Calculated properties

According to rSCAN, a (110)-oriented zinc-blende cadmium oxide surface (5.4 Å film) has an ionization energy of 5.74 eV.

According to GFN1-xTB (tight binding), Al2Ga2P3As (Amm2) has a θ_D^el of 373.2 K.

At the r²SCAN level, a neutral missing Sn atom (site 1 of 2) in SnGe2 (P3m1) (24-atom cell) shows a mean outward relaxation of the nearest neighbours around the defect of -0.239 angstrom and a maximum atomic displacement in the host lattice of 0.344 angstrom.

According to LDA, a (11-20)-oriented SrPtAs surface (P63/mmc) (4.3 Å film) has an electron work function of 3.74 eV.

At the PBEsol level, the (110) surface of RuNiAl2 (P4/mmm) (8.4 Å film) shows an electronic density of states near the Fermi level (within about 0.2 eV) of 0.543 states/eV per atom.

At the HSE06 level, a sheet of WMoSe2Te2 (Pm) (1 layer) shows a computed min. direct gap of 1.791 eV.

At the PBEsol level, a (010)-oriented Ba2SrSi6 surface (C2/m) (6.0 Å film) shows a specific surface energy of 0.72 J m-2.

According to SevenNet-l3i5 (machine-learned potential), Cd2MgZn7Te10 (Pm) has a B_0 of 40 GPa.

According to PBEsol, rock-salt lithium bromide (Fm-3m) has a computed band gap of 4.98 eV. Experimentally, it has a band gap of 7.6 eV (rock salt, mostly low-temperature values).

According to PBEsol, KYF4 (potassium yttrium tetrafluoride) (R-3m) has an elastic constant C33 of 72.97 GPa, an elastic constant C44 of 27.44 GPa, a ν_H of 0.268, a polycrystalline longitudinal sound velocity of 5.061 km s⁻¹, a speed of sound (shear waves, polycrystal) of 2.847 km s⁻¹ and a θ_D^el of 376.8 K.

At the r²SCAN level, Na substituting for Hf in Hf2TaNbN4 (P-6m2) (1 in 8) shows a unit-cell edge length a of 3.038 angstrom, a c lattice constant of 11.02 angstrom, a ⟨d_NN⟩ (dopant site, 6-fold coordination) of 2.301 angstrom and a relative change in volume per atom of -0.340 %.

At the PBE level, a sheet of TiBr3 shows a maximum atom-resolved spin moment of 0.871 Bohr magnetons.

At the PBEsol level, La3YAl4O12 (Im-3m) (remark: doubtful: the cell and its end members may not have kept one structure) shows an alloy formation enthalpy from the Pm-3m parent compounds LaAlO3 and YAlO3 of 3.051 meV atom⁻¹.

According to PBEsol, the (11-20) surface of Ta2Nb2C3 (R3m) (4.7 Å film) has a specific surface energy of 3.50 J m-2.

According to r2SCAN+D3(BJ), a two-dimensional (2D) nanosheet of ordered InSe0.75S0.25 (Cm) (2 layers) (remark: doubtful) has an E_vac − E_CBM of 4.37 eV.

At the PBE level, Bi2Te3-type indium(III) telluride shows a ΔH_f of -0.25 eV/atom. Experimentally, In2Te3 (β, F-43m) has a formation enthalpy of -199 kJ/mol.